- Cd1 Se2 Sn1 (Pmmn), on the lattice of SnZnSe2: rVV10 (remark: doubtful) extinction coefficient at 589 nm 2.713